r²SCAN gives Sb-for-Hf substitution in amorphous Hf41Si11N48 (mean of the per-site values) (remark: not checked against measurements; a learned potential made the glass; sites were chosen for an easy hop of the host's atom) a migration energy for exchange with a neighbouring Hf vacancy of 1.04 eV.